Calculations on the uncharged aqueous species [Ce(C3H2O4)2(H2O)4] (square antiprismatic, singlet, ligand bound by 4 carboxyl O; ligand, in any protonation state: malonate) with ωB97M-V/SMD//B3LYP-D4 with no outer waters yield a partial charge on Ce from IAO population analysis of 1.39 e, a mean intrinsic atomic orbital charge per malonate ligand of -1.08 e, an average H2O ligand charge (IAO) of 0.19 e and an IAO partial charge of the most positively charged hydrogen atom of 0.434 e.